Calculated properties

## (010)-oriented HfTa₂Nb₂C₅ surface (space group #8), 4.5 Å film
PET-OMAD-S (machine-learned potential) results
surface energy: 1.76 J/m2

## (110)-oriented FeCoPtNi surface (space group #99), 7.3 Å film
GGA-PBE results
remark: doubtful: it includes the strain energy of another functional's geometry
surface energy: 2.28 J/m2

## (100)-oriented rutile TiO₂ surface (space group #136), 9.2 Å film
GGA-PBEsol results
surface energy: 0.80 J/m2
lab value: TiO2 (rutile, P42/mnm): mean surface energy = 2.2 J/m² (surface enthalpy)

## (010)-oriented GaAlP₂ surface (space group #26), 13.3 Å film
revPBE+D3(BJ) results
remark: doubtful: it includes the strain energy of another functional's geometry
surface energy: 1.23 J/m2

## (11-20)-oriented ScInN₂ surface (space group #166), 8.1 Å film
PET-OMat-S (machine-learned potential) results
surface energy: 1.96 J/m2

## (010)-oriented Pt₂SSe₂Te surface (space group #8), 5.7 Å film
r²SCAN results
remark: doubtful: it includes the strain energy of another functional's geometry
surface energy: 0.92 J/m2

## alpha-cristobalite SiO2 (space group P41212), (001) surface, 7.1 Å film
SevenNet-l3i5+D3(BJ) (machine-learned potential) results
surface energy: 2.10 J/m2
lab value: SiO2 (amorphous): mean surface energy = 0.27 J/m² (surface enthalpy)

## PtNiAl2 (space group Pmn21), (100) surface, 6.2 Å film
PET-OMat-S (machine-learned potential) results
surface energy: 1.56 J/m2

## (11-20)-oriented ZnInAlO₄ surface (space group #160), 4.9 Å film
r²SCAN results
surface energy: 1.41 J/m2

## (110)-oriented BaHg surface (space group #221), 14.4 Å film
MACE-MPA-0 (machine-learned potential) results
surface energy: 0.32 J/m2

## (11-20)-oriented MnNiTe₂ surface (space group #166), 3.8 Å film
GGA-PBEsol results
remark: doubtful
surface energy: 0.57 J/m2

## (100)-oriented LiMgAs surface (space group #129), 11.8 Å film
GGA-PBE results
remark: doubtful: it includes the strain energy of another functional's geometry
surface energy: 0.77 J/m2